Relaxed structures from a DFT study of a free-standing 0.72 nm thick (0001) film of TaN (P-6m2); 5 atomic layers, both faces Ta-terminated, with 6.7 H atoms/nm² adsorbed in an ordered layer on the top face

They can include metastable forms, forms that only their symmetry keeps from distorting, and reference structures, such as a clean host or a free molecule. Many lattices were held, and may come from another functional.

A film (1 H, 4 N and 6 Ta atoms), relaxed in PBEsol:
11
Lattice="4.4058 2.5437 0 -1.4686 2.5437 0 0 0 20.8" pbc="T T F"
Ta 1.474 2.394 7.566
Ta 2.942 4.937 7.566
N 0.005 1.545 9.022
N 1.474 4.09 9.019
Ta 1.473 2.393 10.428
Ta 2.942 4.937 10.431
N 0.006 1.545 11.859
N 1.472 4.087 11.853
Ta 1.49 2.401 13.299
Ta 2.924 4.924 13.297
H 0.006 1.539 14.401

A film (1 H, 4 N and 6 Ta atoms), relaxed in PBEsol:
11
Lattice="4.4058 2.5437 0 -1.4686 2.5437 0 0 0 20.8" pbc="T T F"
Ta -0.006 0.022 7.497
Ta 1.463 2.566 7.495
N 2.932 1.718 8.947
N -0.005 1.718 8.951
Ta -0.004 0.023 10.361
Ta 1.463 2.565 10.357
N -0.003 1.719 11.79
N 2.933 1.718 11.782
Ta 1.483 2.577 13.222
Ta 4.377 2.552 13.226
H 1.454 0.865 14.245

A film (1 H, 4 N and 6 Ta atoms, net moment 0.4 μB), relaxed in r2SCAN:
11
Lattice="4.4058 2.5437 0 -1.4686 2.5437 0 0 0 20.8" pbc="T T F"
Ta -0.006 0.022 7.47
Ta 1.464 2.566 7.469
N -0.005 1.718 8.945
N 2.932 1.718 8.942
Ta -0.004 0.023 10.359
Ta 1.463 2.565 10.356
N -0.003 1.719 11.801
N 2.933 1.719 11.792
Ta 1.487 2.58 13.245
Ta 4.373 2.55 13.249
H 1.452 0.863 14.246

A film (1 H, 4 N and 6 Ta atoms, net moment 0.3 μB), relaxed in r2SCAN:
11
Lattice="4.4058 2.5437 0 -1.4686 2.5437 0 0 0 20.8" pbc="T T F"
Ta 1.44 2.565 7.487
Ta 4.378 2.565 7.486
N -0.028 1.717 8.96
N 2.909 1.717 8.962
Ta 1.441 2.565 10.377
Ta 4.377 2.565 10.374
N -0.029 1.717 11.81
N 2.91 1.717 11.816
Ta -0.009 0.033 13.27
Ta 1.422 2.554 13.266
H 2.909 1.717 14.367
